Simulation summary

compound & space group & system & functional & remark & result & measured \\
\hline
ordered Ga0.75Al0.25N & P3m1, #156 & tin-for-aluminum substitution (Sn(Al)) (site 1 of 2), 16.7% Sn & DFT (PBEsol) & - & cell parameter a 3.188 angstrom; unit cell dimension c 20.72 angstrom; average nearest-neighbor distance at the 4-coordinate dopant site 2.139 angstrom; volume change per atom 2.313 % & - \\
Sn2SbCl & R-3m & - & DFT (PBEsol) & - & cell parameter a 4.424 angstrom; unit cell dimension c 20.45 angstrom & - \\
ordered NiGe0.5Si0.5 & Pmn21, #31 & - & DFT (PBE) & doubtful & cell parameter a 3.362 angstrom & - \\
NbHfC2 & P3m1, #156 & phosphorus-for-carbon substitution (P(C)), 1 in 18 & DFT (r2SCAN) & - & cell parameter a 3.229 angstrom; unit cell dimension c 5.350 angstrom; average nearest-neighbor distance at the 8-coordinate dopant site 2.478 angstrom; volume change per atom 2.652 % & - \\
GaSe & - & nanosheet & DFT (PBEsol) & - & cell parameter a 3.758 angstrom; thickness excluding van der Waals radii 4.804 angstrom & - \\
hcp Cs & - & substitutional barium (Ba(Cs)), 1 in 36 & DFT (PBE) & - & cell parameter a 5.525 angstrom; average nearest-neighbor distance at the 12-coordinate dopant site 5.339 angstrom; volume change per atom -2.090 % & - \\
ordered Cd0.5Zn0.5O & Cm, #8 & - & DFT (PBE) & - & cell parameter a 12.67 angstrom; b 3.449 angstrom; unit cell dimension c 8.279 angstrom & - \\
1T-TaSe2 & - & under -2.25% of biaxial strain in the (0001) plane & PBE+D3(BJ) & - & cell parameter a 3.361 angstrom; unit cell dimension c 6.226 angstrom & unstrained TaSe2 (1T, P-3m1): a = 3.477, c = 6.263 Å \\
SnZrSe4 & Imma, #74 & - & DFT (PBE) & - & cell parameter a 7.613 angstrom; b 7.799 angstrom; unit cell dimension c 11.21 angstrom; ρ 5.246 g/cm3; mean nearest-neighbour distance 2.720 angstrom; minimum interatomic distance 2.701 angstrom & - \\
face-centered cubic Co & - & - & DFT (PBE) & - & cell parameter a 3.518 angstrom; ρ 8.990 g/cm3; mean nearest-neighbour distance 2.488 angstrom; minimum interatomic distance 2.488 angstrom & a = 3.537 Å (alpha, fcc), density = 8.8 g/cm³ (fcc, 298 K) \\
MnFe2 & P-3m1, #164 & - & DFT (PBEsol) & not the ground state & cell parameter a 2.424 angstrom; unit cell dimension c 5.961 angstrom; ρ 9.120 g/cm3; mean nearest-neighbour distance 2.423 angstrom; minimum interatomic distance 2.423 angstrom & - \\
Hg2Zn4Se3Te3 & P3m1 & Bi substituting for Te (site 2 of 3), 1 in 9 & DFT (PBEsol) & - & cell parameter a 4.216 angstrom; unit cell dimension c 21.16 angstrom; average nearest-neighbor distance at the 4-coordinate dopant site 2.656 angstrom; volume change per atom -0.001 % & - \\